Computed values

* trigonal RbAgI₂ (#164): r²SCAN average electron effective mass 0.26 m_0
* orthorhombic TaW₃O₈ (#47), (100)-plane biaxial strain: -2.25%: PBE density of states within about 0.4 eV of the Fermi energy 0.426 states/eV per atom, E(ε) − E(0) 21.31 meV atom⁻¹, average in-plane stress (tensile positive) -12.71 GPa